First-principles data

Crystal & Symmetry & System & Theory & Remark & Result \\
\hline
CoSi$_{2}$ & Fm$\bar{3}$m & migration of the Mn interstitial & RPBE on r2SCAN geometries & not checked against measurements & migration energy for three-dimensional diffusion 2.69 eV; highest saddle-point energy along the Mn diffusion path relative to bulk Mn 2.08 eV \\
the reaction CH3CH2CH2* → CH3CHCH2* + H* on Ir(211) & - & - & harmonic transition-state theory on RPBE//rev-vdW-DF2 & - & log10 of the rate constant of the forward reaction in s⁻¹ at 200 °C 10.2; log10 of the rate constant of the forward reaction in s⁻¹ at 300 °C 10.6; log10 of the rate constant of the forward reaction in s⁻¹ at 400 °C 10.9; log10 of the backward rate constant in site⁻¹ s⁻¹ at 300 °C and unit coverages 4.8 \\